DD-PBE0 on HSE06 geometries predicts that a C-on-O substitution in bixbyite In2O3 [Ia-3, #206] (charge +3, spin 1/2, about C1 symmetry, nucleus: In with 6 O at 2.13 to 2.20 Å, 6.4 Å from the atom with the most spin) (remark: this charge is never the stable one) has an e²Qq/h of ¹¹⁵In of -117 MHz and a site spin magnetisation (Voronoi-cell integration) of 0.004 electrons.

PBEsol on HSE06 geometries gives the In-O pair (In(Ga)–O(i)) in monoclinic Ga2O3 (charge -1, spin 1/2, on the Ga site with 6 O at a mean 2.00 Å, about C1 symmetry, nucleus: In with 7 O at 2.10 to 2.29 Å, part of the defect, 2.29 Å from the atom with the most spin) (remark: this charge is never the stable one) an e²Qq/h of ¹¹⁵In of 122 MHz and a site spin magnetisation (Voronoi-cell integration) of -0.003 electrons.